{"compound": "three-coordinate oxygen vacancy neighboring aluminum in the polar HfO2 polymorph at a relative chemical potential Δμ(O) of −2 eV", "method": "VASP (PBEsol, Makov-Payne)", "depth of the first electron [eV]": 1.19, "relaxation energy of the first electron [eV]": 1.03, "optical depth of the first electron [eV]": 2.22, "binding energy [eV]": 1.19}